| compound | system | theory | remark | ¹⁷O quadrupole coupling constant (C_Q) [MHz] | quadrupolar asymmetry |
|---|---|---|---|---|---|
| a-InGaZnO4 | O atom (of a hydroxyl; neighbours In at 2.12 Å (which has 6 O), In at 2.12 Å (6 O); H at 0.963 Å; 0.96 Å from the defect) at an O vacancy holding two H (charge +2; as one H on metal and a hydroxyl; the missing O was bonded to 2 Ga and 1 Zn; nearest metals Ga at 1.8 Å, Ga at 1.9 Å, Zn at 2.5 Å, Zn at 3.9 Å and Ga at 3.9 Å) | HSE06 on r2SCAN geometries | such values missed their lab check; a learned potential made the glass; the sign means little, as η is near 1 | -7.41 | 0.94 |